Calculated properties

formula	space group	system	functional	remark	result
Br-covered Ge(111) with one adatom bound to each topmost Ge	-	etch step (*Ge)3GeBr + HBr(g) → (*Ge)2GeBr2 + *GeH (HBr breaking the Ge-Ge back bond), simulation cell of 1.25 nm²	r2SCAN+rVV10	-	Ge-Br distance at the transition state (a bond that the reaction forms) 2.45 Å; Ge-H distance at the transition state (a bond that the reaction forms) 1.74 Å; scissile Br–H bond length in the transition structure 1.68 Å; TS bond distance of the Ge–Ge bond cleaved in the reaction 2.99 Å; lower bound on the wavenumber of the unstable (imaginary) mode at the TS 469 cm^-1
Si(001)-(2×1), bare except at the reaction site	-	reaction SiH2Cl* → SiHCl* + H* (decomposition of an adsorbed fragment; the group's H moves to a surface Si atom that is three or more bonds from its site, and its Si atom bonds to a surface Si atom that is two bonds from its site) at the two atoms of one dimer (Si-SiH2Cl and Ge-Cl), A = 2.36 nm² per surface cell	r2SCAN+rVV10	not checked against measurements; a bare dimer is flat rather than buckled in some state	energy of reaction -0.66 eV; E_rxn to the product, at the best site located -0.87 eV
OH-covered wurtzite ZnO(0001) with 5.6 bridging OH groups per nm²	-	reaction O-H* + ZnEt2 → O-ZnEt* + C2H6 (first ligand exchange), A = 1.08 nm² per surface cell	transition-state theory on ωB97M-V//r2SCAN+rVV10	r2SCAN+rVV10 missed its lab check on barriers; a barrierless path may exist; a higher saddle may lie on the way; the polar slab has an unscreened field	log10 of the rate constant in s⁻¹ from an intermediate at 100 °C -3.8; log10 of the rate constant in s⁻¹ from an intermediate at 200 °C -0.4; log10 of the rate constant in s⁻¹ from an intermediate at 300 °C 1.8; log10 of the rate constant in s⁻¹ from an intermediate at 400 °C 3.3
CHOH* on Ru(0001) at an EtCp precoverage of 1.3 nm⁻²	-	in-plane cell area 1.59 nm²	optB88-vdW//rev-vdW-DF2	the same calculation in rev-vdW-DF2 missed its lab check on clean surfaces; an adsorbed state may be short-lived; the clean surface's cell may differ in width	shift in adsorption energy vs. the clean surface (positive if weaker) 0.12 eV
Ge–Ge bond scission by HF2⁻ in water for the germanium model cluster Ge(GeH3)2(OH)–GeH3	-	direct mechanism with no adduct intermediate, 3 additional explicit waters, etchant concentration 1 mol/L	ωB97M-V/SMD//B3LYP-D4	this method missed its lab check; ωB97M-V's barriers for Ge and SiGe are far above those from measured etch rates	activation free energy at 25 °C (largest rise from the reactants or any earlier minimum) 135.3 kJ/mol; log10 of the pseudo-first-order Eyring rate constant per bond in s⁻¹ at 25 °C and 1 mol/L etchant -10.9; log_10 of the per-bond second-order Eyring rate constant (M⁻¹ s⁻¹) at 25 °C in the dilute limit -10.9
water-solvated [Sn(C2O4)(OH)2(H2O)2] complex	-	octahedral, singlet, ligand bound by 2 carboxyl O; ligand, in any protonation state: oxalate	B3LYP-D4/C-PCM with no outer waters	-	highest harmonic vibrational frequency 3778 cm^-1
cubic diamond (C)	-	substitutional Be dopant, total spin moment of 2 μB in the 0 charge state and 1 μB in the -1 charge state	HISS	the spin is unsure; such values missed their lab check	emission FWHM at 0 K for electron capture in charge state 0 0.50 eV; PL band width W(0 K) for hole capture by the -1 state 0.34 eV
CuAu-ordered Ga0.5Al0.5As	-	B interstitial, ordered phase of the alloy	r2SCAN with HSE06 band edges	a lower state may be missing	zero-phonon line for hole capture in charge state -1 1.02 eV; lattice reorganization energy λ (h⁺ capture, initial q = -1) 0.01 eV; PL band width W(300 K) for hole capture by the -1 state 0.05 eV
slab of hexagonal wurtzite AlN(0001) in contact on both sides with the W-terminated surface of short-circuited WN(0001) electrodes	-	film thickness 8 cation planes, NiAs-structured WN strained in-plane to match the film, atomically sharp interfaces, single-domain state	TASK on r2SCAN+rVV10 geometries	the same calculation in HSE06 missed its lab check	electron barrier height for polarization directed away from the interface 3.11 eV; n-type Schottky barrier with polarisation pointing towards the interface 3.88 eV; p-type Schottky barrier with polarisation pointing away from the interface 2.92 eV; E_F − E_V at the interface that the polarisation points towards 2.15 eV
appearance of Cl⁺ from gaseous ZrCl2 under electron impact (co-products: ZrCl + 2 e⁻)	-	-	PBE0-D3(BJ)//ωB97X-D3(BJ)	not checked against measurements; a ground state's spin is unsure	E_th (thermochemical, 0 K) 18.24 eV
clean GaN(10-10)	-	O atom (in C2H3O2; bonded to C, and to Ga of the surface; one of 2 alike) of reacted acetic acid (split into C2H3O2 (on Ga) and H (on N)), adsorption density 1.01 nm⁻²	r2SCAN+rVV10	other products may be lower	d(O–C) 1.26 Å; O(adsorbate)-Ga(surface) bond distance 1.96 Å; height z (z = 0 at the top heavy atom of the adsorbate-free surface) 1.7 Å
NH3 on the (0001) face of α-quartz SiO2 with 9.7 F per nm²	-	coverage 0.70 × 10¹⁴ cm⁻², molecular state	RPA+rSE@PBEsol//r2SCAN+rVV10	not checked against measurements	E_ad (negative values indicate attraction to the surface) -0.63 eV
gaseous SiClBr2⁻	-	singlet, anion of: dibromochlorosilyl radical	ωB97X-D3(BJ)	-	d(Si–Cl) 2.173 Å; centre-to-ligand Si–Br distance 2.364 Å; angle subtended at Si by two Br atoms 97 deg; Br–Si–Cl angle 97 deg
the reaction CH2NH2* → CHNH2* + H* on Si-terminated MnP-type RhSi(011) (axes b < a < c)	-	-	optB88-vdW//rev-vdW-DF2	the same calculation in rev-vdW-DF2 missed its lab check	energy barrier for the surface reaction from the adsorbed initial state 0.83 eV
one Pd atom on free-standing monolayer h-BN with a six-atom hole (one ring) whose 6 rim atoms each carry one H	-	where it lands	r2SCAN+rVV10	this method missed its lab check	distance from the sheet's mid-plane 0.48 Å
W	Im-3m	step along [1-10] on the (110) surface, unreconstructed, one layer high, from the vicinal (3 3 -2) surface with terraces 4.7 Å wide, for the W atom with 11 neighbours within 3.28 Å	PBEsol	-	atomic shift from the bulk-truncated position perpendicular to the vicinal plane (positive toward the vacuum) -0.03 Å; average relative bond-length change Δd/d_bulk -1.3 %; centre of the occupied d band (ε_d − E_F) -2.73 eV